Computed values

crystal & space group & case & method & result \\
\hline
AlGaN$_2$ & P3m1 & +2% equibiaxial strain in (11$\bar{2}$0) & DFT (PBEsol) & cell length a 3.185 Å; unit-cell parameter c 5.198 Å; volumetric mass density 4.609 g/cm^3; average distance from each atom to its closest neighbor 1.926 Å; shortest N nearest-neighbour distance 1.916 Å; longest N bond length in the first coordination shell 1.987 Å \\
Mo$_4$Se$_3$Te$_5$ & Pm & +2% equibiaxial strain in (001) & PBE+D3(BJ) & cell length a 6.346 Å; unit-cell edge length b 3.441 Å; unit-cell parameter c 12.83 Å; volumetric mass density 7.508 g/cm^3; average distance from each atom to its closest neighbor 2.630 Å; shortest Te nearest-neighbour distance 2.694 Å \\
PbTiBa$_2$O$_6$ & P4/mmm & at 16 gigapascals & DFT (PBEsol) & cell length a 4.026 Å; unit-cell parameter c 8.005 Å; volumetric mass density 8.008 g/cm^3; average distance from each atom to its closest neighbor 2.124 Å; shortest Pb nearest-neighbour distance 2.013 Å; longest Pb bond length in the first coordination shell 2.130 Å \\
Hf$_3$C$_2$ & P6$_3$/mmc & - & DFT (PBE) & cell length a 3.284 Å; unit-cell parameter c 16.41 Å; volumetric mass density 12.12 g/cm^3; average distance from each atom to its closest neighbor 2.247 Å \\
Ti$_6$HfC$_7$ & R$\bar{3}$m & -3% equibiaxial strain in (0001) & DFT (PBE) & cell length a 3.010 Å; unit-cell parameter c 53.95 Å; volumetric mass density 6.469 g/cm^3; average distance from each atom to its closest neighbor 2.155 Å; shortest Ti nearest-neighbour distance 2.146 Å; longest Ti bond length in the first coordination shell 2.149 Å \\
PtNi7Si8 & Cm & +1.5% uniaxial strain along [010] & DFT (PBE) & cell length a 11.33 Å; unit-cell edge length b 6.844 Å; unit-cell parameter c 5.234 Å; volumetric mass density 6.797 g/cm^3; average distance from each atom to its closest neighbor 2.305 Å; shortest Pt nearest-neighbour distance 2.383 Å \\
PtYEu & Pnma & - & PBE+U & cell length a 7.925 Å; unit-cell edge length b 4.780 Å; unit-cell parameter c 8.812 Å \\
InAlPSb & Pmm2 & +2% biaxial strain in the (001) plane & DFT (PBE) & cell length a 4.331 Å; unit-cell edge length b 4.401 Å; unit-cell parameter c 5.947 Å; volumetric mass density 4.314 g/cm^3; average distance from each atom to its closest neighbor 2.567 Å; shortest Sb nearest-neighbour distance 2.671 Å \\